orthorhombic ordered Hf0.5Ti0.5Mo7 (Cmmm); r2SCAN; 5d orbital population per Hf atom (occupied states): 3.1; Hf 5d-band center vs. EF (occupied states): -2.20 eV; 3d orbital population per Ti atom (occupied states): 2.8; Ti 3d-band center vs. EF (occupied states): -1.65 eV; 4d orbital population per Mo atom (occupied states): 5.2; Mo 4d-band center vs. EF (occupied states): -2.63 eV
hexagonal CsCa(CO3)F (P-62m); HSE06; calculated bandgap energy: 6.38 eV
Ba2Ag3BiSb4 (P-4m2); r2SCAN+rVV10; ΔEf: -0.48 eV atom⁻¹
monoclinic Ba4SrCa (P2/m); r2SCAN; 5p orbital population per Ba atom (occupied states): 6.0; Ba 5p-band center vs. EF (occupied states): -14.67 eV